First-principles data

compound; space group; functional; remark; energy of mixing from BSeS and BTeS in the P-1 structure [meV/atom]
B2TeSeS2; P-1; PET-MAD-S 1.6+D3(BJ) (machine-learned potential); doubtful: the cell and its end members may not have kept one structure; 2.547